Computed values

When the Cl-doped asymmetric Σ75 (3 4̄ 0)/(2 1̄1 10) grain boundary (52.2°) in CsCl-type NiAl (minimum-energy arrangement found, solute density 3.25 atoms nm⁻²) is calculated with r2SCAN meta-GGA (remark: not checked against measurements; the solute changed the boundary's structure; a lower structure may exist), the average segregation energy per solute atom relative to the most stable site in bulk NiAl (negative if bound) is -5.86 eV.